Simulation summary

At the DFT (r2SCAN) level, orthorhombic CdNi5 (Cmmm) (remark: doubtful) shows an E_form of 0.11 eV atom⁻¹.
At the hybrid DFT (HSE06) level, trigonal AuCo2InSn4 (P-3m1) shows an E_form of 0.09 eV atom⁻¹.
According to hybrid DFT (HSE06), Cs2Rb2AuBr2Cl (P2/m) has an E_form of -1.53 eV atom⁻¹.
According to AM05, hexagonal Y3MnAl3Pb2 (P-62m) (remark: doubtful: it includes the strain energy of another functional's geometry) has an E_form of -0.38 eV atom⁻¹.
At the DFT-PBEsol level, BaBi2PdO5 (P4/mbm) shows an E_form of -1.41 eV atom⁻¹.
In experiments on NiSi (Pnma), the formation enthalpy is -89.6 kJ/mol (298 K). At the hybrid DFT (HSE06) level, orthorhombic NiSi (nickel monosilicide) (Pmmn) (remark: doubtful: it includes the strain energy of another functional's geometry) shows an E_form of -0.49 eV atom⁻¹.
According to MACE-MPA-0 (machine-learned potential), NbAg3 (Fm-3m) has an E_form of 0.37 eV atom⁻¹.
According to DFT (r2SCAN), tetragonal Zr2Fe2GeSb (I-42d) (spins ferromagnetic) has an E_form of -0.36 eV atom⁻¹.
At the r2SCAN+D3(BJ) level, AuC6F5 (Cmcm) shows an E_form of -0.68 eV atom⁻¹.
At the DFT-PBEsol level, orthorhombic HfNi6Al (Amm2) shows an E_form of -0.48 eV atom⁻¹.
At the DFT-PBEsol level, tetragonal Mo2CuAl2Ga (I4/mmm) shows an E_form of -0.02 eV atom⁻¹.
At the DFT (r2SCAN) level, monoclinic Ti3TaMn4 (C2/m) shows an E_form of -0.09 eV atom⁻¹.